DFT results

Zr3Se4Te2 [No. 164] by HSE06 => calculated bandgap 0.00 eV
Sc2InN3 [Immm] by HSE06 => calculated minimum direct energy gap 2.870 eV